When a surface N atom (bonded to 2 Si, and to Hf of the adsorbate; accepting an H bond from N; 1.5 Å below the adsorbate-free surface's top heavy atom) beside reacted HfBr4 (split into Br3Hf (on N) and Br (on Si)) on NH2/NH-terminated a-Si3N4 (4.3 NH2 nm⁻², 4.3 NH nm⁻²) (adsorbed at a surface density of 0.86 × 10¹⁴ per cm²) is calculated with HSE06 ΔSCF on r²SCAN+rVV10 geometries (remark: its lab check passed, but had no case like this; one small patch, and a learned potential made the glass; the surface is metastable, as it has a lower form; other products may be lower), the N 1s BE (vs. E_vac of the adsorbate-free surface, one-point calibration to experiment) is 400.92 eV and the N 1s binding energy shift relative to the substrate peak is -0.15 eV.

When an N atom (in C8H24N4Ta; bonded to 2 C and Ta; accepting an H bond from O; one of 4 alike) of reacted Ta(NMe2)5 (split into C8H24N4Ta (on O) and C2H6N (on Si)) on dried a-SiO2 slab with a free OH coverage of 1.4 nm⁻² and strained Si exposed at the surface (adsorbed at a surface density of 0.69 × 10¹⁴ per cm²) is calculated with r²SCAN ΔSCF on r²SCAN+rVV10 geometries (remark: its lab check passed, but had no case like this; one small patch, and a learned potential made the glass; the surface is metastable, as it has a lower form; other products may be lower), the N 1s BE (vs. E_vac of the adsorbate-free surface, one-point calibration to experiment) is 403.48 eV.

We ran RPBE ΔSCF on r²SCAN+rVV10 geometries on an N atom (bonded to 2 H and C, and to Ru of the surface) of intact adsorbed BuNH2 on Ru(0001) slab with H adatoms in threefold fcc sites at full monolayer coverage (adsorbed at a surface density of 0.99 × 10¹⁴ per cm²) (remark: its lab check passed, but had no case like this) and found that its N 1s XPS peak position on a Fermi-referenced binding-energy scale calibrated with one measured line is 399.35 eV.

We ran PBEsol ΔSCF on r²SCAN+rVV10 geometries on a surface N atom (bonded to 5 Ti, and to Ru of the adsorbate; 0.1 Å below the adsorbate-free surface's top heavy atom) beside intact adsorbed (benzene)(1,3-cyclohexadiene)ruthenium on clean (100) surface of TiN (adsorbed at a surface density of 0.86 × 10¹⁴ per cm²) (remark: its lab check passed, but had no case like this; partly dissociated, with a bond stretched by over 18%) and found that its N 1s XPS peak position on a Fermi-referenced binding-energy scale calibrated with one measured line is 397.63 eV and its N 1s binding energy shift relative to the substrate peak is 0.19 eV.

We ran HSE06 ΔSCF on r²SCAN+rVV10 geometries on an N atom (bonded to 2 C and Si, and to Al of the surface) of intact adsorbed SiH3(NEt2) on amorphous Al2O3 surface with OH at an areal density of 7.2 nm⁻² (adsorbed at a surface density of 0.90 × 10¹⁴ per cm²) (remark: its lab check passed, but had no case like this; one small patch, and a learned potential made the glass; the surface is metastable, as it has a lower form) and found that its N 1s BE (vs. E_vac of the adsorbate-free surface, one-point calibration to experiment) is 404.90 eV.

We ran r²SCAN ΔSCF on r²SCAN+rVV10 geometries on an N atom (bonded to O and N, and to Si of the surface) of intact adsorbed N2O on bare Si(100), with buckled dimers (p(2×2)) (coverage 0.85 per nm²) (remark: at best metastable, as a reacted form is lower; less sure, as electrons probably drifted into a level that the hole pulls down) and found that its N 1s BE (vs. E_vac of the adsorbate-free surface, one-point calibration to experiment) is 406.85 eV.